DFT results

GdBiV2O8 (I-4m2) | MACE-MPA-0 (machine-learned potential) | compression modulus: 109 GPa
BeZn2Se3 (Immm, #71) | MACE-MPA-0 (machine-learned potential) | compression modulus: 75 GPa